Computed values

monoclinic Ga$_4$NPAs$_2$ (space group C2)
functional: PET-OMAD-S (machine-learned potential)
total-energy difference E − E(ordered P$\bar{4}$m2): -3.635 meV atom⁻¹